DFT results

At the DFT (r2SCAN) level, CuAuZn4 in C2/m shows an ε_2^inter(0.5 eV) of 86, an ε_2^inter(0.75 eV) of 40, an ε_2^inter(1 eV) of 29, an ε_2^inter(1.25 eV) of 23, an ε_2^inter(1.5 eV) of 21 and an ε_2^inter(2 eV) of 10.
At the DFT (r2SCAN) level, Li4RhIn in P21/m shows a lightness in the CIE L*a*b* color space of 82, a CIELAB a* (+ red, − green) of 3, a CIELAB yellow-blue coordinate b* of 3 and a C* value in CIELAB color space of 4.
At the DFT (r2SCAN) level, NiSrP in P2_13 shows an avg. Bader charge (Sr) of 1.35 e, an avg. Bader charge (Ni) of -0.25 e and an avg. Bader charge (P) of -1.10 e.
According to DFT (r2SCAN), Mg3La5 in P4/mmm has a La 5d orbital occupancy per atom of 2.6, a La 5d-band center vs. E_F (occupied states) of -0.97 eV, a La 4f orbital occupancy per atom of 0.1 and a La 4f-band center vs. E_F (occupied states) of -0.58 eV.
At the DFT (r2SCAN) level, Ti2NiTe4 in C2/m shows a total magnetic moment per atom of 0.01 μ_B/atom.
According to r2SCAN+rVV10, ordered Cs0.25Rb0.75I in Pm-3m has a mean atomic volume of 50.9 Å³ per atom.
At the DFT (r2SCAN) level, AlZn4Ag3Sr2 in P-4m2 shows an intraband plasma frequency of 4.92 eV, a Fermi-surface rms average of v_F of 6.11 ×10⁵ m/s, an electrical resistivity times electron MFP of 13.9 ×10⁻¹⁶ Ω m², a minimum plasma frequency of 3.94 eV, a maximum plasma frequency of 5.35 eV and a ρ_0λ along the best axis of 11.6 ×10⁻¹⁶ Ω m².
At the r2SCAN+rVV10 level, HgK6O2 in P-31m shows a theoretical band-gap energy (incl. SOC) of 0.00 eV.
According to DFT (r2SCAN), Ta3VMo2 in P4/mmm has a ħω_p (intraband, unscreened) of 4.76 eV, a lowest bare plasma energy over all polarisations of 3.55 eV, a ħω of the lowest plasmon of 11.08 eV, a plasmonic figure of merit −ε′/ε″ at 633 nm of 0.05, a total solar absorptance of an opaque surface of 36 % and a daylight transmission at 10 nm thickness of 24 %.
At the r2SCAN+rVV10 level, Al2LaBa2As4 in C2/m shows a B_0 of 48 GPa.
According to hybrid DFT (HSE06), CuErCsSe3 in Cmcm (remark: 4f moments left out) has a maximum magnitude of the atomic-sphere moment μ(Cu) of 0.31 μ_B and a maximum magnitude of the atomic-sphere moment μ(Se) of 0.16 μ_B.
According to r2SCAN+U+rVV10, CoRb2I4 in P2_1/m has a ΔE_f of -1.13 eV per atom.